Within r²SCAN+SOC, a silicon-on-tin substitution in Cu3Au-type Pt3Sn (12.5% Si doping) is found to have a density of states within about 0.4 eV of the Fermi level of 0.330 states/eV per atom.

Within DFT-PBEsol, the (001) surface of Ti2Sn in I4/mmm (9.0 Å film) is found to have a density of states within about 0.2 eV of the Fermi level of 2.395 states/eV per atom.

A zirconium-on-titanium substitution (site 4 of 4) in HfTi4NbN6 in Pm, No. 6 (1-in-8 replacement) was studied in HSE03, where its density of states within about 0.4 eV of the Fermi level equals 0.321 states/eV per atom.

Ni8Zn3Hg3Ge2 in Amm2, No. 38 was studied in DFT-r2SCAN, where its reflectance at 589 nm equals 51.28 %, its refractive index at 589 nm equals 2.138, its extinction coefficient at 589 nm equals 2.776, its refractive index at 193 nm equals 1.305 and its extinction coefficient at 193 nm equals 2.205.

the (110) LaPdIn4 surface in Cmcm, No. 63 (film thickness 8.8 Å) was studied in DFT-HSE06, where its computed band gap equals 0.00 eV.

NbZnGa in P4/nmm, No. 129 was studied in r²SCAN+SOC, where its energy of formation equals -0.26 eV/atom.

As measured, Sn (white tin (β, body-centred tetragonal), I41/amd) has a density of 7.3 g/cm³. tin (Sn) in P6_3/mmc, No. 194 was studied in DFT-r2SCAN, where its lattice constant a equals 4.634 Å, its lattice constant c equals 15.20 Å, its density equals 5.579 g/cm³, its mean distance to the nearest neighbour equals 2.838 Å and its shortest distance between two atoms other than H equals 2.835 Å.

Within DFT-r2SCAN, a neutral P-on-Nb antisite in ZrNb2P in Cmcm (24-atom cell) is found to have a mean outward shift of the defect site's first shell of neighbours of -0.032 Å and a largest shift of a host atom of 0.274 Å.

Within DFT-PBEsol, the (110) surface of Ca2PdIn in P4/mmm (7.4 Å film) is found to have a work function of 3.22 eV.

Within DFT-PBEsol, Nb substituting for U in Na4UO5 in I4/m (1 in 4) is found to have a lattice constant a of 7.501 Å, a lattice constant c of 4.614 Å, a mean distance from the doped site to its 4 nearest neighbours of 1.949 Å and a change in volume per atom of -1.088 %.

IrAsTe in P213 was studied in DFT-PBEsol, where its computed band gap equals 0.71 eV.

the (010) SrYCuSe3 surface in P2_1/m, No. 11 (film thickness 8.1 Å) was studied in DFT-PBEsol, where its ionization energy equals 4.86 eV.

Within r²SCAN+rVV10, Al4Sb3P in Imma is found to have a computed band gap of 1.00 eV.

Sb4TeSe5 in Cm, No. 8 was studied in r²SCAN+rVV10 (remark: doubtful: the gap is so narrow that the bands may be inverted), where its mean electron mass equals 0.41 m_e.

Within DFT-r2SCAN, the (110) Pt5Al surface in P4/mmm, No. 123 (film thickness 9.8 Å) is found to have a mean distance to the nearest neighbour of 2.631 Å, a distance between the film's outermost nuclei of 8.292 Å and a shortest distance between two atoms of 2.493 Å.

Within TASK, a neutral Cl vacancy in CsMnBiCl6 in P312 (27-atom cell) (remark: doubtful: the run may have ended in a false, metastable or unconverged electronic or spin state) is found to have a computed widest gap near the Fermi level of 2.239 eV and a computed gap between filled and empty levels of 2.239 eV.